{"formula": "monoclinic ordered Mg0.25Cd0.25Zn0.5O", "sg": "Pm, No. 6", "case": "ε_biax = -0.8% in the (001) plane", "xc": "PBE", "a [Å]": 5.384, "b-axis length [Å]": 3.335, "cell length c [Å]": 5.931, "theoretical density [g/cm³]": 5.168, "average distance from each atom to its closest neighbor [Å]": 2.015, "shortest Zn–neighbor distance in the first coordination shell [Å]": 1.961}
{"formula": "monoclinic Ti2IrPdSi4", "sg": "Pm, No. 6", "xc": "r2SCAN", "a [Å]": 4.777, "b-axis length [Å]": 3.896, "cell length c [Å]": 6.345, "theoretical density [g/cm³]": 7.241, "average distance from each atom to its closest neighbor [Å]": 2.463, "cell angle beta (conventional cell) [deg]": 100.3}